Calculated properties

Q: What does PET-OMat-S (machine-learned potential) give for Ba3Mg5ZnSb6 [P31m]?
A: The isotropic shear modulus μ (Hill approximation) is 22.11 GPa, the aggregate Young's modulus Y (VRH) is 55.22 GPa, the highest zone-center phonon frequency of the computed cell is 236.5 1/cm, the ΔE_mix vs. P-3m1 BaZn2Sb2 and P-3m1 BaMg2Sb2 is 3.306 meV atom⁻¹, the Hill-averaged Poisson ratio is 0.249 and the longitudinal sound speed in the polycrystalline material is 3.829 km/s.

Task: estimate the HSEsol result for the (110) surface of CaHf4Zn5 [P4/mmm] (4.7 Å film).
Answer: vacuum work function 3.87 eV